Calculated properties

According to DFT (r2SCAN), Cu2Se3 in Cmcm has a theoretical bandgap of 0.00 eV.
At the WC level, VS (vanadium monosulfide) in P6_3mc (spins parallel) shows a theoretical bandgap of 0.00 eV.
At the DFT-PBEsol level, ordered Ge0.5Sn0.5NbC in I-4m2 shows a theoretical bandgap of 0.00 eV.
At the GW (G₀W₀@HSE06) level, MgBeZn4S6 in Cm (+2% uniaxial strain along [100], other dimensions held) shows a theoretical bandgap of 4.40 eV.
According to WC, Au3InBi in P3m1 has a theoretical bandgap of 0.00 eV.
At the DFT (r2SCAN) level, Zr2NiGeSi in C2/m (+2.4% biaxial strain in the (001) plane) shows a theoretical bandgap of 0.00 eV.
At the PBEsol+SOC level, CrV2ZnN in P4/mmm (on the lattice of CrFe2ZnN) shows a theoretical bandgap of 0.00 eV.
According to LC-ωPBE, rhombohedral Al4C3 in R-3m has a theoretical bandgap of 7.26 eV. Experimentally, Al4C3 (R-3m) has a band gap of 2.0 eV (approximate value).
At the MS-B86bl level, Sr2Au3AlGe4 in P-4m2 shows a theoretical bandgap of 0.00 eV.
At the BLYP level, ordered Mg0.8Zn0.2S0.2Se0.8 in P1 (-2% uniaxial strain along [001]) shows a theoretical bandgap of 2.67 eV.
At the r2SCAN+rVV10 level, Pt8Cu in I4/mmm (on the lattice of Rh8Cu) shows a theoretical bandgap of 0.00 eV.
At the B1WC level, SnGeSSe3 in P21/m (+1.5% biaxial strain in the (100) plane) shows a theoretical bandgap of 1.05 eV.